Calculated properties

| Compound | Symmetry | Theory | Cell volume per atom [Å³/atom] |
|---|---|---|---|
| ordered CdSe₀.₅Te₀.₅ | P4̄m2 | SCAN | 31.4 |